HfSSe, sheet by DFT (PBEsol) → electron affinity (EA) 5.04 eV
gallium(II) selenide (GaSe), free-standing 2D crystal by DFT (PBE) → electron affinity (EA) 3.98 eV
Ga2Sb2S3Te3, sheet, on the lattice of Sc2Sb2S3Te3 by DFT (PBEsol) (remark: doubtful) → electron affinity (EA) 4.84 eV
CdGeI6, free-standing 2D crystal, -0.8% biaxial strain in its plane by DFT (PBE) → electron affinity (EA) 5.67 eV
ordered Sn0.5Ge0.5O, free-standing 2D crystal by DFT (PBEsol) → electron affinity (EA) 2.58 eV
GeScSbTe4, free-standing 2D crystal by DFT (PBEsol) (remark: doubtful) → electron affinity (EA) 4.72 eV
Sn2SSe3, sheet by r2SCAN meta-GGA → electron affinity (EA) 5.28 eV
GeSb2SeTe3, sheet, +1% uniaxial strain along a shortest lattice vector, other dimensions held by DFT (PBE) (remark: doubtful) → electron affinity (EA) 4.78 eV
CaH4MgO4, free-standing 2D crystal by r2SCAN meta-GGA → electron affinity (EA) 0.81 eV
Ga5AlSe6, free-standing 2D crystal, +0.75% biaxial strain in its plane by DFT (PBEsol) (remark: doubtful) → electron affinity (EA) 4.06 eV
WMoS4, sheet by DFT (PBE) → electron affinity (EA) 4.01 eV
SnHfS4, free-standing 2D crystal by BLYP → electron affinity (EA) 6.07 eV
ordered In0.5Ga0.5Te, free-standing 2D crystal by DFT (PBE) → electron affinity (EA) 3.95 eV
GeSnS2Se2, free-standing 2D crystal, -1.2% uniaxial strain along a shortest lattice vector by HSEsol → electron affinity (EA) 5.44 eV
Sn3GeSSe7, free-standing 2D crystal, -1% biaxial strain in its plane by DFT (PBE) (remark: doubtful) → electron affinity (EA) 5.42 eV
ZrHf2S4Se2, free-standing 2D crystal, +3.2% uniaxial strain along a shortest lattice vector, other dimensions held by DFT (PBE) → electron affinity (EA) 5.08 eV